Computed values

Formula  Symmetry  System  Functional  Remark  Isotropic hyperfine constant a(²⁹Si) [MHz]  Anisotropic ²⁹Si hyperfine constant b (A∥ = a + 2b) [MHz]
diamond cubic Si  Fd-3m  Bi on Si's site next to interstitial N, charge +1, spin 1/2, about Cs symmetry, nucleus: Si with 3 Si at 2.34 Å and 1 Bi at 2.71 Å, 6.0 Å from the atom with the most spin  HSE06  sensitive to the k-mesh; the isotropic part lacks core polarization  -70.2  -20.9